Calculated properties

* Ti₂ReB₂ in P4/mbm, No. 127, p-type carriers: r²SCAN + spin-orbit coupling (remark: The undoped crystal's own electrons and holes change the coefficient by 10 μV/K or more up to 10²¹ per cm³ at 300 K, up to 10²¹ at 600 K and up to 10²¹ at 900 K, and the second set's often at heavier doping and lower temperature too. Those values hang on the overlap, and on giving electrons and holes the same relaxation time. r2SCAN can close a real gap. HSE06 gives these bands no gap) S (900 K, doping 1e+18 cm⁻³) 11 μV K⁻¹, S (900 K, doping 1e+19 cm⁻³) 11 μV K⁻¹, S (900 K, doping 1e+20 cm⁻³) 11 μV K⁻¹, S (900 K, doping 1e+21 cm⁻³) 13 μV K⁻¹
* La₂Si₄CN₆ in Pnma, No. 62, p-type carriers: HSE06 + spin-orbit coupling S (900 K, doping 1e+18 cm⁻³) 709 μV K⁻¹, S (900 K, doping 1e+19 cm⁻³) 510 μV K⁻¹, S (900 K, doping 1e+20 cm⁻³) 315 μV K⁻¹, S (900 K, doping 1e+21 cm⁻³) 136 μV K⁻¹
* Ga7Se10 in R32, holes: HSE06 (remark: The holes are so heavy that they may hop rather than move in bands, which the calculation assumes) S (900 K, doping 1e+18 cm⁻³) 752 μV K⁻¹, S (900 K, doping 1e+19 cm⁻³) 554 μV K⁻¹, S (900 K, doping 1e+20 cm⁻³) 355 μV K⁻¹, S (900 K, doping 1e+21 cm⁻³) 163 μV K⁻¹
* Ba₂SrSc₂O₆ in I4/mmm, No. 139, p-type carriers: HSE06 + spin-orbit coupling S (900 K, doping 1e+18 cm⁻³) 692 μV K⁻¹, S (900 K, doping 1e+19 cm⁻³) 494 μV K⁻¹, S (900 K, doping 1e+20 cm⁻³) 300 μV K⁻¹, S (900 K, doping 1e+21 cm⁻³) 138 μV K⁻¹